Calculated properties

| Compound | Space group | System | Method | Mean outward relaxation of the nearest neighbours around the defect [Å] | Displacement d_max of the most displaced host atom [Å] |
|---|---|---|---|---|---|
| CaB3C3 | R3m, rhombohedral | point defect V_B[0], 28 atoms per supercell | PBEsol | 0.038 | 0.853 |